First-principles data

Al2Ir2Fe2MnTi (P-4m2), P-4m2 order with 67% unlike pairs by GGA-PBEsol -> theoretical bandgap energy 0.00 eV
SnZnY (P6_3/mmc), +1% biaxial strain in the (0001) plane, other dimensions held by vdW-DF3-opt2 -> average DOS within approximately ±0.2 eV of the Fermi level 0.514 states/eV per atom
CV2 (P-3m1), -1% biaxial strain in the (11-20) plane by HSE (remark: doubtful: the average over energy may be far from the value at the Fermi level itself, and can even change the other way) -> average DOS within approximately ±0.2 eV of the Fermi level 0.295 states/eV per atom
VRb3CO8 (Cm) by HSE06+BSE -> EB of the lowest-lying direct exciton 3.232 eV
CsCl-type CsBr (Pm-3m), -0.8% biaxial strain in the (110) plane by G0W0+BSE -> EB of the lowest-lying direct exciton 0.563 eV, spectral position of the lowest-energy bright exciton 6.430 eV, refractive index at λ = 589 nm from the Bethe–Salpeter equation 1.772 [experiment: unstrained CsBr (Pm-3m): refractive index = 1.7 (single crystal, Tl-activated)]
Pt5Rh (Cmmm) by GGA-PBEsol -> cell volume per atom 14.8 Å^3/atom
PbS (P63mc), +1% biaxial strain in the (0001) plane by GLLB-SC -> hole eff. mass (directional harmonic avg.) 0.558 m_e [experiment: unstrained PbS (Fm-3m): hole mass = 0.1 m_e]
CIF3 (Cmc2_1), -0.75% biaxial strain in the (010) plane by HSE06+D3 -> theoretical min. direct gap 4.686 eV, total energy per atom referenced to zero strain 0.409 meV/atom, avg. in-plane stress (+ = tension) -0.076 GPa
PtNi2IrSc2 (C2/c), +2.25% shear strain between [001] and [010] by PET-OMat-S (machine-learned potential) -> total energy per atom referenced to zero strain 1.829 meV/atom, shearing stress (τ) 1.678 GPa
Sc4SbS2 (Cmcm), -4.5% biaxial strain in the (001) plane, other dimensions held by PET-OMAD-S (machine-learned potential) -> total energy per atom referenced to zero strain 54.78 meV/atom, avg. in-plane stress (+ = tension) -10.85 GPa
Sb4SSeTe4, 2D sheet, +2% uniaxial strain along a shortest lattice vector, other dimensions held by HSE06@PBE (remark: doubtful) -> ionisation energy 5.20 eV
NiPtGeSi (P4mm) by r2SCAN+rVV10 -> ΔEf -0.32 eV per atom